## monoclinic In8Au3Sr3 in C2/m
r²SCAN results
electronic density of states at the Fermi level N(E_F): 0.32 per eV per atom

## TiNbMoPd in P4mm
r²SCAN results
zz component of the Ti electric-field-gradient tensor in its principal axis system: 0.90 ×10²¹ V/m²
EFG asymmetry (Ti): 0.00
absolute value of eQV_zz/h at the titanium nucleus: 5.36 MHz
frequency of the uppermost Ti NQR line: 1.15 MHz
zz component of the Nb electric-field-gradient tensor in its principal axis system: 3.94 ×10²¹ V/m²
EFG asymmetry (Nb): 0.00

## orthorhombic ZnCu4Ti in Pmmm
r²SCAN results
position of the reflectivity dip: 420 nm
R at the reflectance dip: 47 %

## Sr3Pt2Bi4 in C2/m
r2SCAN+rVV10 results
interband part of Im ε(ω) at a photon energy of 0.5 eV: 24
interband part of Im ε(ω) at a photon energy of 0.75 eV: 35
interband part of Im ε(ω) at a photon energy of 1 eV: 28
interband part of Im ε(ω) at a photon energy of 1.25 eV: 29
interband part of Im ε(ω) at a photon energy of 1.5 eV: 21
interband part of Im ε(ω) at a photon energy of 2 eV: 13

## rhombohedral Np2Cs3Br9 in R-3c
r2SCAN+U results
formation energy per atom: -2.03 eV/atom

## monoclinic C11H18O3S2 in P2_1
r2SCAN+rVV10 results
first-neighbor distance r(C–H): 1.09 angstrom
first-neighbor distance r(C–O): 1.42 angstrom
first-neighbor distance r(C–S): 1.81 angstrom

## orthorhombic SnAgGeS4 in Imma
r²SCAN results
(ρλ)_max (worst transport axis): 36.2 ×10⁻¹⁶ Ω m²

## VW2Si6 in C222
r²SCAN results
average net Bader charge per V atom: 0.91 e
average net Bader charge per W atom: 0.14 e
average net Bader charge per Si atom: -0.20 e

## orthorhombic Fe2CuS3
r²SCAN results
B/G ratio: 2.76
speed of longitudinal sound waves: 5.04 km/s
shear sound velocity: 2.49 km/s
average speed of sound: 2.80 km/s
T_Debye: 316 K
lower limit of lattice thermal conductivity: 0.80 W/m-K

## monoclinic BaP2S6 in C2/c
r2SCAN+rVV10 results
hull distance: 82 meV per atom
cohesive energy of the solid: 3.87 eV/atom
density: 2.80 g cm⁻³

## zirconium thallium carbide MAX phase
r²SCAN results
400–700 nm absorption cross section per volume of a sphere in water in the small-particle limit: 16 μm²/μm³
700–1350 nm absorption cross section per volume of a sphere in water in the small-particle limit: 5.0 μm²/μm³

## hexagonal barium monoferrite in P6_322
r2SCAN+U results
5p-projected electron count per Ba site in the occupied bands: 5.9
centre of gravity of the occupied Ba 5p states with respect to the top of the valence band: -11.01 eV
3d-projected electron count per Fe site in the occupied bands: 5.8
centre of gravity of the occupied Fe 3d states with respect to the top of the valence band: -4.42 eV
2p-projected electron count per O site in the occupied bands: 5.2
centre of gravity of the occupied O 2p states with respect to the top of the valence band: -2.08 eV

## hexagonal AuCuBa2P2 in P-6m2
r2SCAN+rVV10 results
absolute value of eQV_zz/h at the copper nucleus: 60.0 MHz
frequency of the uppermost Cu NQR line: 30.0 MHz

## ScRuCu4 in F-43m
r²SCAN results
N_3d(E_F) of Sc in states/(eV·Sc atom): 0.80
N_4d(E_F) of Ru in states/(eV·Ru atom): 1.28
N_3d(E_F) of Cu in states/(eV·Cu atom): 0.13

## tetragonal V2MgO4 in I4_1/a
r2SCAN+U results
electron effective mass: 12.00 m_0

## Cs2P2Se6 in Immm
r2SCAN+rVV10 results
average net Bader charge per Cs atom: 0.80 e
average net Bader charge per P atom: 0.53 e
average net Bader charge per Se atom: -0.44 e